crystal & space group & theory & DOS within ~0.2 eV of E$_{F}$ [states/eV per atom] \\
\hline
MgZr$_{3}$Ir$_{2}$NiIn$_{2}$ & Amm2 & DFT-r2SCAN & 0.591 \\